At the MACE-MPA-0 (machine-learned potential) level, Cd3ZnO4 (space group R3m) shows a formation energy of -1.21 eV/atom.
At the HSE06+D3 level, rhombohedral PbBrI (space group R3̄m) (ε_biax = -1% in the (0001) plane) shows a lowest zone-center optical phonon frequency (negative if imaginary) of 12.54 cm-1.
According to rMS-RPBEl, cubic TaBaO₃ (space group Pm3̄m) has an average volume per atom of 13.9 A^3/atom.
At the PET-MAD-S 1.6 (machine-learned potential) level, orthorhombic Pb₄GeSn₃ (space group Amm2) (ε_biax = -0.8% in the (010) plane) shows an average volume per atom of 36.4 A^3/atom.
According to BEEF-vdW, tetragonal Pb₅SSe₄ (space group I4/mmm) has an average volume per atom of 30.3 A^3/atom.
At the r2SCAN level, tetragonal NiLa₂P₂ (space group I4/mmm) shows a lattice parameter a of 4.221 Å, a c lattice constant of 13.96 Å, a theoretical density of 5.322 g/cm^3, an average nearest-neighbor distance ⟨dNN⟩ of 2.421 Å, a minimum distance from La to its nearest neighbors of 2.860 Å and a maximum first-shell bond length around lanthanum of 2.988 Å.
According to r2SCAN+rVV10, ZrHf2S2Se4 (space group C2) (remark: without LO-TO splitting) has a maximum zone-center phonon frequency (no LO-TO splitting) of 305 cm-1.
According to PBEsol+U+D4, trigonal Cd₃Se₂Te (space group P3m1) has a lowest zone-center optical phonon frequency (negative if imaginary) of 25.14 cm-1.
At the PET-OMat-S (machine-learned potential) level, rhombohedral Ni₂PdGe₄ (space group R3̄m) (ε_biax = +3% in the (0001) plane) shows a lowest zone-center optical phonon frequency (negative if imaginary) of 64.72 cm-1.
At the vdW-DF2 level, orthorhombic BiAsS₃ (space group Pmn2₁) shows a formation energy of -0.31 eV/atom.
According to LDA, monoclinic TeSe₅ (space group C2) (remark: doubtful: the gap is so narrow that the bands may be inverted) has a direction-averaged hole mass mh (harmonic mean) of 0.157 m_e.
At the PBEsol level, orthorhombic SnCdGeO₄ (space group Pmc2₁) shows a direction-averaged hole mass mh (harmonic mean) of 0.673 m_e, a GH of 39.58 GPa, an isotropic Young's modulus in the Voigt–Reuss–Hill (VRH) scheme of 105.0 GPa, a Poisson's ratio (Hill) of 0.326 and a polycrystalline longitudinal elastic wave velocity vl of 4.795 km s⁻¹.
According to HSE06, cubic InMn (space group Pm3̄m) (remark: not the ground state) has a D(E) averaged from about 0.4 eV below to about 0.4 eV above EF of 0.324 states/eV per atom, a maximum zone-centre vibrational frequency of the computational cell of 148.0 cm-1 and a max. atomic spin moment ms of 4.555 Bohr magnetons.
At the PBEsol level, InGa3As4 (space group I-42m) (at 6 GPa) shows a lowest zone-center optical phonon frequency (negative if imaginary) of 52.14 cm-1.
At the LAK level, cubic K₂ZnMgF₆ (space group Fm3̄m) shows a theoretical bandgap of 6.54 eV.
According to PET-MAD-S 1.6 (machine-learned potential), tetragonal Al₂In₂P₃As (space group P4̄m2) (under uniaxial strain of +1.5% in the [110] direction) (remark: without LO-TO splitting) has a maximum zone-center phonon frequency (no LO-TO splitting) of 418 cm-1.